Ca₂Li₂HfSe₅ (C2/m) | HSE | average distance from Ca to its 7 nearest neighbors 3.059 Å
SrCaTi₂F₁₀ (C2) | HSE | average distance from Ca to its 7 nearest neighbors 2.356 Å | average distance from Sr to its 7 nearest neighbors 2.468 Å